Calculated properties

VRhPt₆ [P4/mmm] / r2SCAN meta-GGA / highest spin moment in any atom-centred sphere 1.42 μB
LaMn₄Sb₁₂ [Im3̄] / r2SCAN meta-GGA / highest spin moment in any atom-centred sphere 3.50 μB / energy difference E_non-AM − EAM between the most stable non-altermagnetic and altermagnetic orders -38 meV per magnetic atom
MnPd₆Au [P4/mmm] / r2SCAN meta-GGA / highest spin moment in any atom-centred sphere 4.18 μB
CsNiThSe₃ [P1̄] / r2SCAN+rVV10 / highest spin moment in any atom-centred sphere 0.90 μB
MnRu₂Zn [P4/mmm] / r2SCAN meta-GGA / highest spin moment in any atom-centred sphere 3.16 μB
NiPt₃Cu₂ [P4/mmm] / r2SCAN meta-GGA / highest spin moment in any atom-centred sphere 1.08 μB
HfMnP [P6̄2m] / r2SCAN meta-GGA / highest spin moment in any atom-centred sphere 2.60 μB
Ba₂LaCu₄O₈ [Cmmm] / r2SCAN meta-GGA / highest spin moment in any atom-centred sphere 0.49 μB